In the lab, Cu (Fm-3m) shows a longitudinal speed of sound of 5 km/s (298 K), a transverse speed of sound of 2.325 km/s (293 K) and a Debye temperature of 315 K (fcc).
Task: estimate the EAM (force field) result for Cu (space group Fm-3m).
Answer: polycrystalline longitudinal sound velocity 4.753 km s⁻¹, polycrystalline transverse sound velocity 2.317 km s⁻¹ and Debye temperature from elastic constants 340.3 K

Task: estimate the optB86b-vdW result for C4H5ClN2O4 (space group P21/c) (at 3 GPa).
Answer: calculated minimum direct energy gap 3.117 eV

Task: estimate the v2-sregTM result for CaPb2O5 (space group C2/c, No. 15) (remark: doubtful).
Answer: directional harmonic mean hole mass ⟨1/m_h*⟩⁻¹ 1.518 mₑ

Task: estimate the AM05 result for MnRh2S4 (space group Fd-3m, No. 227).
Answer: directional harmonic mean hole mass ⟨1/m_h*⟩⁻¹ 1.412 mₑ and largest on-site spin moment 3.755 Bohr magnetons

Task: estimate the RPA@r2SCAN result for Ta2Pt (space group I4/mmm, No. 139).
Answer: E_f -0.44 eV/atom

In experiments on CrSi2 (P6222), the smallest direct gap is 0.67 eV (optical absorption).
Task: estimate the HSE06 hybrid DFT result for C40 CrSi2 (space group P6222, No. 180).
Answer: calculated minimum direct energy gap 1.645 eV

Q: What does SCAN give for bcc Sn (space group Im-3m, No. 229) (P = 3 GPa)?
A: The density of states within about 0.2 eV of the Fermi energy is 0.517 states/eV per atom and the ⟨v_F⟩ is 16.27 10⁵ m/s.

Q: What does PET-OMAD-S (machine-learned potential) give for Zr4Pt7Ge6 (space group Im-3m, No. 229) (P = 10 GPa)?
A: The mean atomic volume is 15.7 Å^3/atom.

Q: What does r2SCAN meta-GGA give for Pb2HfSnO6 (space group P4/mmm, No. 123)?
A: The E_f is -2.21 eV/atom.

Task: estimate the r2SCAN meta-GGA result for Ag7Cu3 (space group C2/m, No. 12).
Answer: density of states within about 0.2 eV of the Fermi energy 0.259 states/eV per atom

Q: What does HLE16 give for Pb3MgS4 (space group P4/mmm, No. 123) (biaxially strained by +3% in the (001) plane)?
A: The average electron effective mass is 0.28 mₑ.

Task: estimate the WC result for BaCo2Si (space group Pmmn, No. 59).
Answer: magnetization M 0.61 μ_B/atom